Simulation summary

| crystal | method | remark | κAF at room temperature [W/(m K)] | thermal diffusivity α at room temperature [mm²/s] |
|---|---|---|---|---|
| amorphous Hf₂₈.₂Sc₇.₃Al₄.₈O₂₉.₈N₂₉.₈ | r2SCAN+rVV10 | a learned potential made the glass; this method failed its lab check; its conductivities tend to be low | 0.803 | 0.327 |
| amorphous IGZO (In:Ga:Zn = 57:33:10) | r2SCAN+rVV10 | a learned potential made the glass; this method failed its lab check; its conductivities tend to be low | 0.768 | 0.305 |
| amorphous Ge48S47Se5 | r2SCAN+rVV10 | a learned potential made the glass; this method failed its lab check; its conductivities tend to be low | 0.246 | 0.156 |
| amorphous Ge39Ga30Se31 | r2SCAN+rVV10 | a learned potential made the glass; this method failed its lab check; its conductivities tend to be low | 0.306 | 0.190 |
| amorphous (Al₀.₆₇Sc₀.₃₃)₂O₃ | r2SCAN+rVV10 | a learned potential made the glass; this method failed its lab check; its conductivities tend to be low | 1.40 | 0.555 |
| amorphous Si94Zr6 oxide | r2SCAN+rVV10 | a learned potential made the glass; this method failed its lab check; its conductivities tend to be low | 0.888 | 0.542 |
| amorphous boron-carbon-nitrogen (47 at.% B, 7 at.% C and 46 at.% N, mass density 3.114 g cm⁻³) | r2SCAN+rVV10 | a learned potential made the glass; the glass is under strong stress; this method failed its lab check; its conductivities tend to be low | 2.26 | 0.945 |
| amorphous Ta₁₉.₅Zr₈.₁Si₂.₄O₆₉.₉ | r2SCAN+rVV10 | a learned potential made the glass; this method failed its lab check; its conductivities tend to be low | 0.757 | 0.334 |
| amorphous Y-doped HfO₂ (15 cation % Y) | r2SCAN+rVV10 | a learned potential made the glass; this method failed its lab check; its conductivities tend to be low | 0.853 | 0.337 |
| amorphous germanium-arsenic-selenium (21 at.% Ge, 9 at.% As and 70 at.% Se) | r2SCAN+rVV10 | a learned potential made the glass; this method failed its lab check; its conductivities tend to be low | 0.144 | 0.114 |
| amorphous Zn₃₀.₃Sn₁₀.₅Al₃.₁O₅₆ | r2SCAN+rVV10 | a learned potential made the glass; this method failed its lab check; its conductivities tend to be low | 0.800 | 0.297 |
| amorphous germanium-arsenic-antimony-tellurium (8 at.% Ge, 39 at.% As, 16 at.% Sb and 37 at.% Te) | r2SCAN+rVV10 | a learned potential made the glass; this method failed its lab check; its conductivities tend to be low | 0.150 | 0.114 |